Simulation summary

Au₁₀BiZn₂ in P1̄, gallium substitutional on zinc (site 1 of 2), 1 of 4 replaced | HSE | substitution energy: 0.0 eV
MoSe₄Ti in Cm, nanosheet, 4-layer slab | HSE06+D3(BJ) | density of states within about 0.2 eV of the Fermi level: 0.319 states/eV per atom
Ir₂Pt in P3̄m1, nickel substitutional on platinum, 1 of 9 replaced | GGA-PBEsol | substitution energy: -0.2 eV
GaPdZr₂(110) slab in P4/mmm, thickness t = 8.5 Å | HSE (remark: doubtful: it includes the strain energy of another functional's geometry) | surface energy: 1.6 J/m²
beta-SrCN2 in R-3m, (11-20) surface, 7.9 Å film | r2SCAN+rVV10 | computed smallest direct gap: 3.170 eV
O₆SrW₂(010) slab in C2/m, thickness t = 8.8 Å | HSE | surface energy: 0.9 J/m²
barium chromate(V) in R3̄m, calcium substitutional on barium (6-fold site), 1 of 6 replaced | r²SCAN | lattice constant a: 5.699 Å | lattice constant c: 21.07 Å | mean distance from the doped site to its 6 nearest neighbours: 2.547 Å | change in volume per atom: -2.767 %
Ba2SiSe4 in P21/m, Sn substituting for Si, 1 in 4 | TM (remark: doubtful: it includes the strain energy of another functional's geometry) | substitution energy: 0.8 eV
MgNi₃ in P4̄m2 | PET-OMat-S (machine-learned potential) | elastic constant C44: 77.58 GPa | Poisson's ratio (Hill average): 0.293
AgCu₂GaS₄ in Pmn2₁ | HSEsol | density of states within about 0.4 eV of the Fermi level: 0.511 states/eV per atom
indium(II) selenide in R3̄m | r2SCAN+D3(BJ) | volume: 30 Å³ per atom
Cu₆Pt in R3̄, neutral platinum vacancy, 28 atoms per supercell | HSE12s | density of states within about 0.4 eV of the Fermi level: 0.238 states/eV per atom